Calculations on a (11-20) slab of rhombohedral Ga$_2$In$_2$BAs$_5$ [R3m, rhombohedral] (4.0 Å film) with r²SCAN+D3(BJ) yield an electron affinity of 3.68 eV.
Calculations on a (10-11) film of Na2Li2PbSb2 (about 8 Å thick (on the ordered crystal's own axes)) with WC yield an electron affinity of 3.04 eV.
With DFT (r2SCAN), we obtain for the (11-20) surface of BaMoF6 [R-3] (15.9 Å film) (remark: doubtful: the smearing may have much effect on the result) an electron affinity of 4.84 eV.
With hybrid DFT (HSE06), we obtain for a (010) slab of orthorhombic Y$_2$S$_3$ [Pnma, orthorhombic] (7.7 Å film) an electron affinity of 3.52 eV.
Calculations on a (010) slab of orthorhombic CsCNSe [Pnma, orthorhombic] (15.9 Å film) with DFT (PBEsol) yield an electron affinity of 1.46 eV.
With DFT (PBEsol), we obtain for a (010) slab of monoclinic HfLa$_2$CaO$_6$ [P2$_1$/c, monoclinic] (9.0 Å film) an electron affinity of 2.07 eV.
With DFT (r2SCAN), we obtain for a (001) slab of orthorhombic HfBaSe$_3$ [Cmcm, orthorhombic] (13.0 Å film) an electron affinity of 3.65 eV.
With DFT (PBEsol), we obtain for a (010) slab of monoclinic InZnAgTe$_3$ [Cm, monoclinic] (8.9 Å film) an electron affinity of 3.89 eV.
With DFT (PBEsol), we obtain for a (11-20) slab of rhombohedral AlCrF$_6$ [R-3, rhombohedral] (9.9 Å film) an electron affinity of 6.48 eV.
With hybrid DFT (HSE06), we obtain for the (100) surface of GdTe2 [P4/nmm] (8.8 Å film) an electron affinity of 4.51 eV.
With DFT (PBEsol), we obtain for a (110) slab of tetragonal AgBSe$_2$ [I-42d, tetragonal] (8.0 Å film) an electron affinity of 3.83 eV.
With hybrid DFT (HSE06), we obtain for a (100) slab of monoclinic ordered AgBS$_{0.5}$Se$_{1.5}$ [C2, monoclinic] (13.5 Å film) an electron affinity of 3.58 eV.
With hybrid DFT (HSE06), we obtain for a (010) slab of triclinic Ta$_2$Mg$_2$O$_7$ [P-1, triclinic] (15.4 Å film) an electron affinity of 2.26 eV.
Calculations on a (010) slab of orthorhombic Na$_3$H$_2$I [Immm, orthorhombic] (9.4 Å film) with hybrid DFT (HSE06) yield an electron affinity of 0.99 eV.
With HISS, we obtain for a (010) slab of orthorhombic ordered InP$_{0.5}$As$_{0.5}$ [Pmn2$_1$, orthorhombic] (17.0 Å film) an electron affinity of 3.95 eV.
With TASK, we obtain for a (010) film of SrWO4 (about 12 Å thick (on the ordered crystal's own axes)) an electron affinity of 2.34 eV.
Calculations on a (110) slab of monoclinic WTi$_2$CaO$_8$ [C2/m, monoclinic] (14.1 Å film) with HSEsol+SOC yield an electron affinity of 5.20 eV.
With hybrid DFT (HSE06), we obtain for a (100) slab of tetragonal Ga$_2$MgSiN$_4$ [I-42m, tetragonal] (6.8 Å film) an electron affinity of 5.81 eV.
Calculations on a (010) slab of monoclinic ordered Cd$_{0.6}$Zn$_{0.4}$S$_{0.6}$Te$_{0.4}$ [Cm, monoclinic] (4.2 Å film) with DFT (PBEsol) yield an electron affinity of 3.47 eV.
With sX-LDA, we obtain for a (100) slab of orthorhombic BeCsF$_3$ [P2$_1$2$_1$2$_1$, orthorhombic] (7.2 Å film) an electron affinity of 0.76 eV.
With hybrid DFT (HSE06), we obtain for the (10-10) surface of CdCo2F6 [P-31m] (13.4 Å film) an electron affinity of 3.29 eV.
With hybrid DFT (HSE06), we obtain for a (100) slab of orthorhombic LaCN$_2$F [Cmcm, orthorhombic] (7.7 Å film) an electron affinity of 1.41 eV.
Calculations on the (100) surface of CsLi2Sb [Pmmn] (9.5 Å film) with DFT (PBEsol) yield an electron affinity of 2.29 eV.
With rVV10, we obtain for a 2D form of monoclinic SnTiHf$_2$S$_8$ [C2/m, monoclinic] (2 layers) an electron affinity of 5.95 eV.